Simulation summary

tetragonal NiCuAl₄ (P4/mmm), (211)-oriented surface, no spin by DFT (r2SCAN) → work function Φ 3.99 eV